First-principles data

CH<sub>4</sub> adsorbed on α-cristobalite SiO<sub>2</sub>(101) with 4.9 OCH<sub>3</sub> per nm², intact molecule, surface coverage 0.61 nm^-2; r2SCAN+rVV10 (remark: not checked against measurements); adsorption energy E<sub>ads</sub> (negative = exothermic) -0.14 eV
orthorhombic Sb<sub>2</sub>Se<sub>3</sub>, W interstitial; DFT-HSE06 (remark: a lower state may be missing; a charge may not be stable; a further charge may be stable; this method missed its lab check); highest stable defect charge state 6 e; minimum stable charge state -4 e